[r2SCAN meta-GGA] Na2S2O8 (P-1): formation enthalpy = -1.5 eV atom⁻¹
[r2SCAN meta-GGA] LiBaGe2 (Pnma): formation enthalpy = -0.6 eV atom⁻¹
[r2SCAN meta-GGA] alpha-PbGe4O9: formation enthalpy = -1.7 eV atom⁻¹
[r2SCAN meta-GGA] Pd8Si2Sb (C2/m): formation enthalpy = -0.6 eV atom⁻¹
[r2SCAN meta-GGA] Sc3CoPd2 (P4/mmm, No. 123): formation enthalpy = -0.7 eV atom⁻¹
[r²SCAN+rVV10] Sr2In2Bi2Sb (C2/m, No. 12): formation enthalpy = -0.6 eV atom⁻¹
[r2SCAN meta-GGA] FeRhPt2 (P4/mmm, No. 123): formation enthalpy = -0.2 eV atom⁻¹
[r²SCAN+rVV10] Na2Y2NpS6 (C2/m, No. 12): formation enthalpy = -2.0 eV atom⁻¹